We ran SevenNet-l3i5 (machine-learned potential) on Si replacing As in tetragonal MgZnSn2As4 (I-4, No. 82) (1 out of 16) and found that its substitution energy E_sub is 1.19 eV. We ran PET-OMAD-S (machine-learned potential) on Sn substituting for Al in GaAlNP (P-4m2) (1 in 8) and found that its substitution energy E_sub is 1.90 eV. When Zr replacing Y in rhombohedral YAu4Zn3 (R-3m, No. 166) (1 out of 4) is calculated with OFR2 (remark: doubtful: it includes the strain energy of another functional's geometry), the substitution energy E_sub is 1.05 eV. When Rb replacing K (site 1 of 2) in rhombohedral K2ScTlCl6 (R3, No. 146) (1 out of 8) is calculated with DFT (r2SCAN), the substitution energy E_sub is -0.05 eV. We ran PET-OMat-S (machine-learned potential) on Cu replacing Ni (site 2 of 3) in tetragonal Ni6Sb (P4/mmm, No. 123) (1 out of 24) and found that its substitution energy E_sub is 0.01 eV. When Pb replacing Ca in monoclinic CaYSc2Se4 (P2/m, No. 10) (1 out of 4) is calculated with DFT-PBEsol, the substitution energy E_sub is 3.80 eV. When Li replacing Zn (site 2 of 2) in orthorhombic CdZn3Se4 (Pmm2, No. 25) (1 out of 12) is calculated with optB88-vdW (remark: doubtful: it includes the strain energy of another functional's geometry), the substitution energy E_sub is -0.04 eV. We ran hybrid DFT (HSE06) on Sn replacing As (site 4 of 6) in trigonal InAl4BAs6 (P3m1, No. 156) (1 out of 24) (remark: doubtful: it includes the strain energy of another functional's geometry) and found that its substitution energy E_sub is 2.44 eV. We ran DFT-PBEsol on Au substituting for Pd (next to 3 Ga, 4 Pd, 3 Sc and 1 Zr) in ScZrPd4Ga2 (P-6m2) (1 in 16) and found that its substitution energy E_sub is 0.34 eV. We ran r²SCAN+rVV10 on Hf replacing Ti (15-fold site) in rhombohedral Ti2Nb4Co7 (R3m, No. 160) (1 out of 8) (remark: doubtful: it includes the strain energy of another functional's geometry) and found that its substitution energy E_sub is 0.05 eV. When Pb substituting for Ag in HfZrAg (P4/nmm) (1 in 8) is calculated with r²SCAN+SOC (remark: doubtful: it includes the strain energy of another functional's geometry), the substitution energy E_sub is -0.12 eV. We ran DFT-PBEsol on Ga substituting for Sb in Sr4Bi2Sb (I-42d) (1 in 4) and found that its substitution energy E_sub is 1.40 eV. When W replacing Ta in orthorhombic TaFeSi (Pnma, No. 62) (1 out of 8) is calculated with DFT (r2SCAN), the substitution energy E_sub is 0.90 eV. We ran hybrid DFT (HSE06) on Re substituting for Zr (3-fold site) in hexagonal ZrO (P-62m) (1 in 18) and found that its substitution energy E_sub is 6.31 eV. When Ga replacing B in cubic AlB3N4 (P-43m, No. 215) (1 out of 12) is calculated with MACE-MPA-0 (machine-learned potential), the substitution energy E_sub is 1.98 eV. We ran DFT-PBEsol on Hf substituting for Lu in M'-LuTaO4 (P2/c) (1 in 4) and found that its substitution energy E_sub is 1.97 eV. We ran DFT-PBEsol on Ag replacing Rh in tetragonal V3RhAu (I4mm, No. 107) (1 out of 5) and found that its substitution energy E_sub is 1.10 eV. When Ra replacing Cs in trigonal cesium nitrite (P3_121, No. 152) (1 out of 9) is calculated with DFT-PBEsol, the substitution energy E_sub is -0.73 eV. We ran OFR2 on Hf replacing Ta in tetragonal Ta4Mo5 (I4/mmm, No. 139) (1 out of 12) (remark: doubtful: it includes the strain energy of another functional's geometry) and found that its substitution energy E_sub is 0.43 eV. When Sr replacing Y (next to 7 Pd) in orthorhombic Y4Pd3Cu (Pmm2, No. 25) (1 out of 16) is calculated with r²SCAN+SOC (remark: doubtful: it includes the strain energy of another functional's geometry), the substitution energy E_sub is 0.91 eV. When Sb replacing Se (site 2 of 3) in monoclinic Zn6S2Se3Te (Cm, No. 8) (1 out of 9) is calculated with hybrid DFT (HSE06) (remark: doubtful: it includes the strain energy of another functional's geometry), the substitution energy E_sub is 2.98 eV. When Re substituting for W in Ta3W2 (I4/mmm) (1 in 10) is calculated with DFT-PBEsol, the substitution energy E_sub is -0.81 eV. We ran r²SCAN+SOC on Zn replacing B (next to 3 As and 1 P) in monoclinic B4NP2As (Cm, No. 8) (1 out of 16) and found that its substitution energy E_sub is 2.39 eV. When Y replacing Ba in orthorhombic BaCoSi2 (Pmmn, No. 59) (1 out of 8) is calculated with PET-MAD-S 1.6 (machine-learned potential), the substitution energy E_sub is -0.01 eV.